Calculated properties

1. Sc<sub>6</sub>Ni<sub>2</sub>PdZn<sub>3</sub> in Cmmm, orthorhombic: r2SCAN average distance between Pd and its 8 nearest neighbours 2.804 Å
2. Li<sub>3</sub>Zr<sub>3</sub>PdPt<sub>2</sub>Ga<sub>3</sub> in Imm2, orthorhombic: r2SCAN average distance between Pd and its 8 nearest neighbours 2.724 Å